DFT results

Within PBE+D3, a Zn-on-Ga substitution in β-gallium monoselenide (space group P6_3/mmc) (-0.8% (0001) epitaxial strain, dopant fraction 1/16) (remark: doubtful: the moment doesn't fit the electron count, so bands are partly filled on this k-mesh) is found to have a total spin moment ms of the cell of 0.501 μ_B and a largest local magnetic moment (spin contribution) of 0.027 μ_B.
A Re-on-Mo substitution (site 1 of 3) in trigonal WMo3S4Te4 (space group P3m1) (substituted fraction x = 1/9) was studied in HSE06 (remark: doubtful), where its total spin moment ms of the cell equals 1.013 μ_B.
Within r2SCAN, Zn substituting for B in cristobalite-type BPO4 (space group I-4) (20% Zn) is found to have a total spin moment ms of the cell of 1 μ_B and a largest local magnetic moment (spin contribution) of 0.125 μ_B.
Within PBEsol, a Se-on-Br substitution in a sheet of MoAsBr (substituted fraction x = 1/12) (remark: doubtful: the moment doesn't fit the electron count, so bands are partly filled on this k-mesh) is found to have a total spin moment ms of the cell of 0.544 μ_B and a largest local magnetic moment (spin contribution) of 0.049 μ_B.